Simulation summary

Calculations on LiAlGe (space group F-43m) with r2SCAN yield a formation enthalpy of -0.36 eV atom⁻¹. With PBE, we obtain for KIF<sub>4</sub> (space group Pm-3m, cubic) a calculated smallest direct band-gap energy E<sub>g</sub>,dir of 3.34 eV. With PBE, we obtain for SmMgPt (space group P-62m, hexagonal) a theoretical density of 9.17 g/cm3, a formation energy with respect to competing phases of -100 meV per atom and a DOS at E<sub>F</sub> of 0.84 per eV per atom. With r²SCAN+rVV10, we obtain for Sr2ScO3F (space group P4/nmm) a net magnetic moment μ of 0.00 μB per atom. With r²SCAN+U, we obtain for BaSrMnWO6 (space group F-43m) a formation enthalpy of -2.77 eV atom⁻¹. Calculations on RbAlO<sub>2</sub> (space group P2<sub>1</sub>2<sub>1</sub>2<sub>1</sub>, orthorhombic) with PBE yield a net magnetic moment μ of 0.00 μB per atom. With r2SCAN, we obtain for Gd<sub>2</sub>Ta<sub>3</sub>CN<sub>4</sub> (space group P6<sub>3</sub>/mmc, hexagonal) a formation enthalpy of -1.32 eV atom⁻¹. With DD-r²SCANH with spin-orbit coupling, we obtain for Tl<sub>2</sub>PdCl<sub>6</sub> (space group Fm-3m, cubic) an energy by which the lowest direct gap exceeds the band gap with the DD-r2SCANH functional of 0.00 eV. Calculations on TlAgSe (space group F-43m, cubic) with r²SCAN+rVV10 yield a net magnetic moment μ of 0.00 μB per atom. With r2SCAN, we obtain for KBaAg<sub>2</sub>O<sub>4</sub> (space group P4/mmm, tetragonal) a formation enthalpy of -1.13 eV atom⁻¹. With r2SCAN, we obtain for BaPt<sub>3</sub>Au<sub>2</sub> (space group P6/mmm, hexagonal) an average volume per atom of 20.3 Å3/atom. With HSE06, we obtain for BeHF (space group Cmcm, orthorhombic) a calculated smallest direct band-gap energy E<sub>g</sub>,dir of 8.02 eV. Calculations on Mn<sub>5</sub>GeO<sub>8</sub> (space group C2, monoclinic) with r2SCAN yield a net magnetic moment μ of 0.22 μB per atom. Calculations on K<sub>2</sub>MgH<sub>4</sub> (space group I4/mmm, tetragonal) with HSE06 yield a calculated VBM–CBM gap of 4.49 eV. With r2SCAN, we obtain for monoclinic Sr2CdWO6 a calculated VBM–CBM gap of 3.66 eV. With r2SCAN, we obtain for ZrGeSi (space group Fdd2, orthorhombic) (nonmagnetic calculation) a formation enthalpy of -0.52 eV atom⁻¹.